## Sr2Ho3Ir4Ge10 (P4/mbm), face: (0 0 1), rich: Ge
r2SCAN results
surface formation energy of the most stable termination of the (001) facet at the upper limit of the germanium chemical potential: 0.86 J m-2
work function Φ of the lowest-energy (001) surface termination at the Ge-rich limit: 3.04 eV